## Al4Se3SCl4 (No. 156)
B3LYP results
remark: doubtful: it includes the strain energy of another functional's geometry
mixing energy relative to AlSCl and AlSeCl in the P3m1 structure: 2.067 meV per atom